Simulation summary

[HSE06] Co3NiO8 (Cmc21, No. 36): sizes of the largest moments within atomic spheres (Co) = 0.98 μB, sizes of the largest moments within atomic spheres (Ni) = 0.23 μB, sizes of the largest moments within atomic spheres (O) = 0.14 μB
[HSE06] KVCl4 (I41/amd): sizes of the largest moments within atomic spheres (V) = 1.66 μB
[HSE06] C12H12Br2CuN2 (C2/c, No. 15): sizes of the largest moments within atomic spheres (Cu) = 0.66 μB
[HSE06] Co5FeO12 (C2/m): sizes of the largest moments within atomic spheres (Fe) = 2.83 μB, sizes of the largest moments within atomic spheres (Co) = 1.06 μB
[HSE06] Ca3FeAlZr2SiO12 (I-42d): sizes of the largest moments within atomic spheres (Fe) = 3.82 μB, sizes of the largest moments within atomic spheres (O) = 0.15 μB
[HSE06] Ni3Rh2Te8 (C2/m, No. 12): sizes of the largest moments within atomic spheres (Ni) = 1.10 μB
[HSE06] Sr2CoSbO6 (I4/mmm): sizes of the largest moments within atomic spheres (Co) = 3.06 μB, sizes of the largest moments within atomic spheres (O) = 0.13 μB
[HSE06] AuO6Se2Sr (C2/c, No. 15): sizes of the largest moments within atomic spheres (Au) = 0.51 μB, sizes of the largest moments within atomic spheres (O) = 0.11 μB